First-principles data

compound, space group, case, theory, density of states within about 0.4 eV of the Fermi level [states/eV per atom]
V-Cr-Ga compound V₄Cr₃Ga, P4/mmm, "neutral missing Cr atom (Va_{Cr}) (site 1 of 3), 32-site supercell", r2SCAN, 0.818